Compound & Symmetry & Functional & Result \\
\hline
AlAgAu2 & #139 & r2SCAN meta-GGA & mean Bader basin volume (Au) 21.7 Å³; mean Bader basin volume (Ag) 15.2 Å³; mean Bader basin volume (Al) 8.3 Å³ \\
RuMnV6 & #38 & r2SCAN meta-GGA & resistivity times mean free path along worst axis 9.90 ×10⁻¹⁶ Ω m²; spin polarisation of current -17 % \\
ScCsP2Se2S5 & #5 & HSE06 hybrid DFT & calculated band gap 2.6 eV \\
InBeF3 & #62 & r²SCAN with spin–orbit coupling & valence spin splitting 0.00 meV; valence spin splitting coefficient α 0.00 eV Å; conduction spin splitting 0.00 meV; conduction spin splitting coefficient α 0.00 eV Å \\
NpPbTl2Cl8 & #10 & r²SCAN+U & mean Bader basin volume (Tl) 33.7 Å³; mean Bader basin volume (Pb) 25.8 Å³; mean Bader basin volume (Np) 18.5 Å³; mean Bader basin volume (Cl) 34.9 Å³ \\
ZnZrSc & #107 & r2SCAN meta-GGA & quadrupole coupling size (Zr) 3.04 MHz; highest NQR line (Zr) 0.912 MHz; field gradient Vzz (Zn) -3.02 ×10²¹ V/m²; field gradient's asymmetry (Zn) 0.00; quadrupole coupling size (Zn) 8.91 MHz; highest NQR line (Zn) 2.67 MHz \\
RuMoNb & #129 & r2SCAN meta-GGA & volume 16 Å³ per atom \\
Bi3Pd12Mg & #123 & r2SCAN meta-GGA & mean Bader basin volume (Mg) 5.6 Å³; mean Bader basin volume (Pd) 17.2 Å³; mean Bader basin volume (Bi) 18.5 Å³ \\
Mn3Sb4N4H10O2S8 & #2 & r²SCAN+rVV10 & electrons per atom (filled shells, Mn 3d) 5.2; band centre from the valence band top (filled shells, Mn 3d) -2.36 eV; electrons per atom (filled shells, Sb 5s) 1.8; band centre from the valence band top (filled shells, Sb 5s) -8.79 eV; electrons per atom (filled shells, Sb 5p) 2.1; band centre from the valence band top (filled shells, Sb 5p) -3.76 eV \\
Al3Ru4Fe & #123 & r2SCAN meta-GGA & shear modulus 129 GPa; Young's modulus 326 GPa; Poisson ratio 0.26; density 8.55 g/cm³; hydrostatic bulk modulus 226 GPa; universal anisotropy index 0.17 \\
Mn4CaP2 & #65 & r2SCAN meta-GGA & net magnetic moment 0.0 μB per atom \\
VAt2Cl & #63 & r²SCAN+rVV10 & states at Fermi level with spin-orbit coupling 0.46 per eV per atom \\